MACE-MPA-0 (machine-learned potential) predicts that TiYAl2O6 in P4/mmm has an elastic stiffness constant C44 of 75.59 GPa, a Poisson's ratio (Hill) of 0.281, an isotropic aggregate VP of 8.517 km s⁻¹, a vt (polycrystal) of 4.699 km s⁻¹ and a Debye temperature ΘD from the average sound velocity of 725.2 K.

CHGNet 0.3.0 (machine-learned potential) gives wurtzite MgO in P63mc (on the lattice of ZnO) an elastic stiffness constant C44 of 34.46 GPa, a Poisson's ratio (Hill) of 0.337, an isotropic aggregate VP of 6.996 km s⁻¹, a vt (polycrystal) of 3.473 km s⁻¹ and a Debye temperature ΘD from the average sound velocity of 501.3 K. Experiment gives unstrained MgO (Fm-3m) a Debye temperature of 946 K (calorimetric, low-temperature limit). Experiment gives unstrained MgO (rock salt, Fm-3m) a Poisson's ratio of 0.184 (293 K, Hill average of single-crystal constants, resonance), a longitudinal speed of sound of 9.709 km/s (293 K, Hill average of single-crystal constants, resonance) and a transverse speed of sound of 6.05 km/s (polycrystal).

SevenNet-l3i5 (machine-learned potential) gives MgCo₆Ga₆ in P6/mmm an elastic stiffness constant C44 of 42.48 GPa.

PET-OMat-S (machine-learned potential) predicts that TaWRh6 in P4/mmm has an elastic stiffness constant C44 of 186.1 GPa.

PET-OMat-S (machine-learned potential) predicts that MgCoO₂ in R-3m has an elastic stiffness constant C44 of 95.54 GPa.

GGA-PBE predicts that HgCd₂STe₂ in P3m1 has an elastic stiffness constant C44 of 12.04 GPa, a Poisson's ratio (Hill) of 0.344, an isotropic aggregate VP of 3.085 km s⁻¹, a vt (polycrystal) of 1.506 km s⁻¹ and a Debye temperature ΘD from the average sound velocity of 157.2 K.

PET-MAD-S 1.6 (machine-learned potential) predicts that Pb₂SnMg₂S₅ in R3m has an elastic stiffness constant C44 of 43.33 GPa, a Poisson's ratio (Hill) of 0.267, an isotropic aggregate VP of 4.441 km s⁻¹, a vt (polycrystal) of 2.504 km s⁻¹ and a Debye temperature ΘD from the average sound velocity of 293.1 K.

PET-OMat-S (machine-learned potential) gives Mg2CdCo3O6 in P3m1 an elastic stiffness constant C44 of 62.32 GPa.

GGA-PBEsol predicts that yttrium trialuminide (YAl₃) in Pm-3m (on the lattice of YPt3) has an elastic stiffness constant C44 of 99.38 GPa, a Poisson's ratio (Hill) of 0.208, an isotropic aggregate VP of 7.734 km s⁻¹, a vt (polycrystal) of 4.698 km s⁻¹ and a Debye temperature ΘD from the average sound velocity of 604.0 K.

PET-OMat-S (machine-learned potential) predicts that TaHf₅C₄Si₂ in P-3m1 has an elastic stiffness constant C44 of 131.6 GPa.

r²SCAN predicts that Mg3ZnSe4 in P-43m has an elastic stiffness constant C44 of 28.22 GPa, a Poisson's ratio (Hill) of 0.334, an isotropic aggregate VP of 4.623 km s⁻¹, a vt (polycrystal) of 2.306 km s⁻¹ and a Debye temperature ΘD from the average sound velocity of 262.1 K.

MACE-MPA-0 (machine-learned potential) gives LaBiAl2O6 in P4/mmm an elastic stiffness constant C44 of 132.5 GPa.

PET-OMat-S (machine-learned potential) gives Na2NiO2 in I4/mmm (remark: not the ground state) an elastic stiffness constant C44 of 26.71 GPa, a Poisson's ratio (Hill) of 0.241, an isotropic aggregate VP of 5.211 km s⁻¹, a vt (polycrystal) of 3.046 km s⁻¹ and a Debye temperature ΘD from the average sound velocity of 412.6 K.

PET-OMat-S (machine-learned potential) predicts that Ga₅AlP₅Sb in P3m1 has an elastic stiffness constant C44 of 35.83 GPa.

PET-OMat-S (machine-learned potential) predicts that Hf2ZrMoN4 in P3m1 has an elastic stiffness constant C44 of 112.2 GPa, a Poisson's ratio (Hill) of 0.286, an isotropic aggregate VP of 6.157 km s⁻¹, a vt (polycrystal) of 3.372 km s⁻¹ and a Debye temperature ΘD from the average sound velocity of 492.0 K.

MACE-MPA-0 (machine-learned potential) gives ScGaN₂ in P3m1 (on the lattice of InGaN2) an elastic stiffness constant C44 of 32.30 GPa, a Poisson's ratio (Hill) of 0.280, an isotropic aggregate VP of 5.861 km s⁻¹, a vt (polycrystal) of 3.238 km s⁻¹ and a Debye temperature ΘD from the average sound velocity of 447.5 K.

SevenNet-l3i5 (machine-learned potential) gives Rb₂Sn₂O₅ in P4/mmm an elastic stiffness constant C44 of 31.77 GPa and a Poisson's ratio (Hill) of 0.289.

GGA-PBEsol gives GaB2As3 in P3m1 an elastic stiffness constant C44 of 65.48 GPa, a Poisson's ratio (Hill) of 0.214, a HV (empirical estimate) of 11.03 GPa, an isotropic aggregate VP of 6.141 km s⁻¹, a vt (polycrystal) of 3.702 km s⁻¹ and a Debye temperature ΘD from the average sound velocity of 479.5 K.

SevenNet-0 (machine-learned potential) gives Ca2TiSnO6 in P4/mmm an elastic stiffness constant C44 of 79.02 GPa.

PET-OMat-S (machine-learned potential) gives SrMgSeTe in R3m an elastic stiffness constant C44 of 24.43 GPa.

MACE-MPA-0 (machine-learned potential) predicts that titanium carbide (TiC) in P6₃/mmc has an elastic stiffness constant C44 of 146.1 GPa.

LDA gives MoRu2Al in Fm-3m an elastic stiffness constant C44 of 121.3 GPa, a Poisson's ratio (Hill) of 0.339, an isotropic aggregate VP of 6.450 km s⁻¹, a vt (polycrystal) of 3.180 km s⁻¹ and a Debye temperature ΘD from the average sound velocity of 445.3 K.

PET-OMAD-S (machine-learned potential) predicts that Mg2Cd4ZnSe7 in R3m has an elastic stiffness constant C44 of 12.42 GPa, a Poisson's ratio (Hill) of 0.368, an isotropic aggregate VP of 3.770 km s⁻¹, a vt (polycrystal) of 1.721 km s⁻¹ and a Debye temperature ΘD from the average sound velocity of 193.2 K.

PET-OMat-S+D3(BJ) (machine-learned potential) predicts that In₂SSe₂ in P-3m1 has an elastic stiffness constant C44 of 10.42 GPa and a Poisson's ratio (Hill) of 0.299.